[r²SCAN+rVV10] a free-standing (112) film of 4 cation layers cut from anatase (I41/amd) TiO2, bare (remark: the same calculation in HSE06 missed its lab check; the k-mesh can miss a band edge): depth of the bulk valence band maximum below the average of the two surface vacuum levels = 8.16 eV
[scalar-relativistic LDA] isolated neutral Ne–Rb diatomic system, lowest state identified, atoms colliding head-on, vs. initial relative kinetic energy (remark: not checked against measurements): closest-approach distance at 1000 eV = 0.4557 Å, closest-approach distance at 3000 eV = 0.298 Å